gaseous SBr2, name: sulfur dibromide / ωB97X-D3(BJ) / harm. freq. (mode 1/3, ascending): 135 cm⁻¹ / harm. freq. (mode 2/3, ascending): 437 cm⁻¹ / harm. freq. (mode 3/3, ascending): 456 cm⁻¹